Compound & Symmetry & Method & Remark & Mean electron mass [electron masses] \\
\hline
Li$_{2}$AgAsSeS$_{3}$ & Cm, monoclinic & MVS & doubtful & 0.64 \\
Cd$_{4}$ZnS$_{3}$Se$_{2}$ & Cm, monoclinic & r2SCAN+SOC & - & 0.13 \\